{"compound": "FeSb₄", "space_group": "C2/m", "method": "r2SCAN", "bulk modulus [GPa]": 58}